First-principles data

Ba2Zn4InAl3 intermetallic (space group #115) by r2SCAN (remark: metallic, and in good metals electrons carry most of the heat) => bulk over shear modulus 1.58, longitudinal sound speed 4.25 km/s, transverse sound speed 2.49 km/s, mean sound speed 2.76 km/s, Debye temperature 288 K, minimum lattice thermal conductivity 0.63 W/(m K)
Al2AmTe4 (aluminum americium telluride) (space group #125) by r2SCAN+rVV10 => other spins edge below the valence band top 1.41 eV, other spins edge above the conduction band bottom 0.21 eV
lead tetroxide (space group #135) by r2SCAN shifted to the HSE06 gap => refractive index at 589 nm (across c) 2.50, refractive index at 589 nm (along c) 2.40 [experiment: refractive index = 2.42 (minium, at 589 nm, in the basal plane), refractive index = 2.41 (minium, at 589 nm, along c)]
Ba3SrAs2N (space group #71) by r2SCAN+rVV10 => largest spin moment within a sphere 0.22 μB
FeGa2Al6 intermetallic (space group #189) by r2SCAN => states at the Fermi level 0.23 per eV per atom
Ba2SrCaS4 (barium strontium calcium sulfide) (space group #10) by r2SCAN+rVV10 => mean electron mass 0.47 electron masses
Be(NH3)2F2 (space group #14) by r2SCAN+rVV10 => bulk modulus 26 GPa
Nb3V8Pt intermetallic (space group #160) by r2SCAN => states at the Fermi level per eV per atom of its element (Nb 4d) 0.87, states at the Fermi level per eV per atom of its element (V 3d) 0.87, states at the Fermi level per eV per atom of its element (Pt 5d) 0.64
C14H17NO3 (space group #2) by r2SCAN+rVV10 => energy of formation -0.25 eV per atom
AgMn3(H2AsO4)(AsO4)2 (space group #15) by r2SCAN+U => electron density of states mass 0.41 m_e, effective density of conduction states at 300 K 6.5e+18 per cm³, distance to the next conduction band of its spin 1.93 eV, hole mass 4.5 m_e, hole density of states mass 5.6 m_e, effective density of valence states at 300 K 3.3e+20 per cm³
AuSn3Sb2 (gold tin antimonide) (space group #71) by r2SCAN+rVV10 => states at the Fermi level 0.46 per eV per atom
MgPd12Ag3 intermetallic (space group #123) by r2SCAN => permittivity at 633 nm (ε1) -10, permittivity at 633 nm (ε2) 17
LiCuMn2O6 (lithium copper manganese oxide) (space group #8) by r2SCAN+U => hole mass (along b) 3.3 m_e, hole mass (at 3° from c) 4.2 m_e, hole mass (at 3° from the normal to the bc plane) 25 m_e
Na2LiCuBr5 (space group Cmc21) by r2SCAN+U+rVV10 => mean Bader charge (Na) 0.89 e, mean Bader charge (Li) 0.91 e, mean Bader charge (Cu) 0.76 e, mean Bader charge (Br) -0.69 e
Pd4Ag3Bi2 (space group P-3m1) by r2SCAN => field gradient Vzz (Bi) 11.3 ×10²¹ V/m², field gradient's asymmetry (Bi) 0.00, quadrupole coupling size (Bi) 116 MHz, highest NQR line (Bi) 19.3 MHz
TlRuO4Cl (space group #12) by r2SCAN+rVV10 => electrons per atom (filled shells, Cl 3p) 5.4, band centre from the valence band top (filled shells, Cl 3p) -2.26 eV, electrons per atom (filled shells, O 2p) 4.6, band centre from the valence band top (filled shells, O 2p) -3.80 eV
CaAu2GeSe4 (space group #23) by r2SCAN+rVV10 => theoretical least direct gap 1.14 eV, theoretical band gap with spin-orbit coupling 1.09 eV
Tb5Tl3 (space group I4/mcm) by r2SCAN => mean Bader charge (Tb) 1.25 e, mean Bader charge (Tl) -2.04 e
K2VS3 (potassium vanadium sulfide) (space group #2) by r2SCAN+rVV10 => distance to the next valence band 1.18 eV
KGe2V3O9 (space group #194) by r2SCAN+U => mean Bader charge (K) 0.89 e, mean Bader charge (Ge) 2.49 e, mean Bader charge (V) 1.96 e, mean Bader charge (O) -1.30 e
Ba2NpCl8 (barium neptunium chloride) (space group #12) by r2SCAN+rVV10 => theoretical least direct gap 1.48 eV, theoretical band gap with spin-orbit coupling 1.35 eV
LiCdSBr (space group #156) by r2SCAN+rVV10 => energy of formation -1.21 eV per atom
Zn13In (space group Fm-3c) by r2SCAN => electrons per atom (filled shells, Zn 3d) 10, band centre from the Fermi level (filled shells, Zn 3d) -7.96 eV, electrons per atom (filled shells, In 5s) 1.9, band centre from the Fermi level (filled shells, In 5s) -4.39 eV, electrons per atom (filled shells, In 5p) 2.4, band centre from the Fermi level (filled shells, In 5p) -3.43 eV
Pb2US4Br (space group C2/m) by r2SCAN+rVV10 => volume 26.3 Å³ per atom
Rb3TlBi2Se6 (rubidium thallium bismuth selenide) (space group #12) by r2SCAN+rVV10 => mean Bader basin volume (Rb) 28.5 Å³, mean Bader basin volume (Tl) 22.0 Å³, mean Bader basin volume (Bi) 24.1 Å³, mean Bader basin volume (Se) 36.4 Å³
ScWB4 (scandium tungsten boride) (space group #191) by r2SCAN => field gradient Vzz (B) 0.20 ×10²¹ V/m², field gradient's asymmetry (B) 0.00, quadrupole coupling size (B) 0.194 MHz, highest NQR line (B) 0.097 MHz
C4H7CdN3O6S (space group #2) by r2SCAN+rVV10 => bulk over shear modulus 2.67, longitudinal sound speed 3.99 km/s, transverse sound speed 1.99 km/s, mean sound speed 2.24 km/s, Debye temperature 306 K, minimum lattice thermal conductivity 0.94 W/(m K)
manganese iodate (space group #4) by HSE06 => theoretical least direct gap 3.45 eV, theoretical band gap with spin-orbit coupling 3.36 eV
Li2TlYBr6 (lithium thallium yttrium bromide) (space group #146) by r2SCAN+rVV10 => energy above hull 43 meV/atom, cohesive energy 3.59 eV/atom, density 4.54 g/cm³, formation energy with spin-orbit coupling -1.691 eV/atom
Ni5ZnAl2 intermetallic (space group #139) by r2SCAN => permittivity at 633 nm (ε1) -5.7, permittivity at 633 nm (ε2) 18
Sc3Ni2IrSn3 intermetallic (space group #189) by r2SCAN => electrons per atom (filled shells, Sn 5s) 1.4, band centre from the Fermi level (filled shells, Sn 5s) -8.10 eV, electrons per atom (filled shells, Sn 5p) 3.1, band centre from the Fermi level (filled shells, Sn 5p) -3.21 eV
AsPS4 (space group #2) by r2SCAN+rVV10 => distance to the next valence band 0.00 eV